SiO2 on Si(111), Si atom (bonded to 3 O at 1.63 to 1.64 Å and 1 Si at 2.38 Å; 1.4 Å from the defect's centre; 2.4 Å into the amorphous SiO2 from the interface) at an O vacancy (charge 0; 2.2 Å into the amorphous SiO2 from the interface) in a stack
functional: HSE
remark: one small model of the interface
intrinsic-atomic-orbital (IAO) charge of Si (ground state): 1.38 e

Hf0.5Zr0.5O2:Yb (6.25 cat%) in the monoclinic P21/c phase with compensating V_O on 1.56% of sites, σ = 0, single SQS configuration, Hf15Zr15Yb2O63
functional: GGA-PBEsol
remark: not checked against measurements
energy relative to the polar Pca21 phase: -47.8 meV per formula unit

a single Ge adatom on Mo(110)
functional: GGA-PBEsol
remark: the same calculation in r2SCAN+rVV10 missed its lab check on barriers
hopping diffusion barrier in the easiest direction: 0.624 eV

reaction [Cu(H2O)4]⁺ + H2NSO3⁻ ⇌ [Cu(H2NSO3)(H2O)3] + H2O in water, ligand, in any protonation state: sulfamate
functional: LC-ωPBE-D3(BJ)/SMD//B3LYP-D4 with no outer waters
remark: the same calculation in ωB97M-V/SMD missed its lab check; the method's mean absolute error on like measurements is 8.8 log units
log10 of the binding constant at 25 °C: 4.0

H2SO4-induced splitting of Ga(OH)2(H2O)-AsH2 (GaAs model cluster) at its Ga–As bond under aqueous conditions, microsolvated by 3 additional waters, etchant at 1 mol L⁻¹ with its components already associated, alternative to the lowest-energy path found, new group first adds to the metal
functional: r2SCAN-D4/SMD//B3LYP-D4
remark: this method missed its lab check; the vibrations don't confirm a saddle; the metal has fewer neighbors than in many solids, so may react far more easily than its film; the metal may hold too few waters; ωB97M-V's barriers on metals are below measured ones
Gibbs energy barrier at 25 °C (largest rise from the reactants or any minimum reached first): 63.6 kJ/mol

AlMe3 adsorbed on bare ZrN(100), molecularly adsorbed at 0.73 per nm²
functional: r2SCAN+rVV10
remark: this method missed its lab check
adsorption energy (against half a free Al2Me6 molecule): -2.05 eV

Cd-doped layered hexagonal ZnO (33.3% of cation sites, layers held flat), σ = 0, single SQS configuration, Zn32Cd16O48
functional: r2SCAN+rVV10
remark: not checked against measurements
energy relative to the wurtzite phase: 85.3 meV per formula unit

amorphous In-Zn oxide (In:Zn = 1:3), Zn atom (bonded to 5 O at 1.96 to 2.45 Å), defect-free, quenched sample 2
functional: LAK on r2SCAN geometries
remark: such values missed their lab check; a learned potential made the glass
quadrupole coupling C_Q of ⁶⁷Zn: 17.9 MHz

Al in Fm-3m, random distribution of interstitial oxygen, defect-to-lattice-site ratio 2.9:100
functional: r2SCAN on PBEsol geometries
rough share of the projected density of states at the Fermi level (on Al): 98 %
rough share of the projected density of states at the Fermi level (on O): 2 %

lone O ad-atom on Cu(111)
functional: RPBE
remark: not checked against measurements
adsorption energy from the free atom (negative if bound): -4.159 eV

monoclinic P21/c polymorph of HfO2 doped with aluminum (12.5% of metal sites, each cation plane normal to the polar phase's b axis filled before the adjacent one is started) and compensated by oxygen vacancies (3.12% of oxygen sites), Hf28Al4O62 supercell, cell shape and volume relaxed to zero stress
functional: HSE
remark: not checked against measurements
mean optical permittivity: 4.07

germanium substituting for a single nickel atom 0.7 Å beneath the nickel-terminated (100) surface of delta-Ni2Si, indexed with b < a < c, Ge off-site after relaxation
functional: RPBE on rescaled rev-vdW-DF2 geometries
remark: the same calculation in rev-vdW-DF2 missed its lab check on pure metals; the clean slab may be magnetic
substitution energy (Ge taken from solid Ge, Ni returned to ferromagnetic solid Ni): 0.19 eV

a shorted capacitor of polar (Pca21) HfO2 (001) between Au(111) electrodes, 8 cation planes thick, fcc Au strained to fit the film, abrupt single-domain model, polarization counted from cubic fluorite
functional: PBEsol with a finer k-mesh on r2SCAN+rVV10 geometries
remark: the same calculation in HSE06 missed its lab check; an electrode reconstructed
electron barrier (interface that the polarization points away from): 2.83 eV
electron barrier (interface that the polarization points toward): 2.83 eV
hole barrier (interface that the polarization points away from): 1.61 eV
hole barrier (interface that the polarization points toward): 1.61 eV

InAu2Y2 in P4/mbm, cell and coordinates from the r²SCAN meta-GGA
functional: GGA-PBEsol
product ρλ of resistivity and mean free path (constant mean free path, along a): 23.9 ×10⁻¹⁶ Ω m²
product ρλ of resistivity and mean free path (constant mean free path, along c): 9.35 ×10⁻¹⁶ Ω m²
product ρλ of resistivity and mean free path (constant mean free path, from the conductivity's mean over directions): 15.7 ×10⁻¹⁶ Ω m²

gas-phase reaction ZnCl2 + NH3 → ZnCl(NH2) + HCl
functional: CCSD(T)//PBE0-D3(BJ)
remark: not checked against measurements
reaction enthalpy at 298 K: 96.0 kJ/mol

clean Ge(001)-(2×1), neutral Si atom on Ge's site, surface supercell of 1.28 nm²
functional: r2SCAN+rVV10
mean length of the Si atom's bonds to the host (in the top atomic layer): 2.41 Å
mean length of the Si atom's bonds to the host (in the second atomic layer): 2.43 Å
mean length of the Si atom's bonds to the host (in the third atomic layer (between the dimer rows)): 2.43 Å
mean length of the Si atom's bonds to the host (in the third atomic layer (under a dimer row)): 2.41 Å
mean length of the Si atom's bonds to the host (in the fourth atomic layer (between the dimer rows)): 2.43 Å
mean length of the Si atom's bonds to the host (in the fourth atomic layer (under a dimer row)): 2.39 Å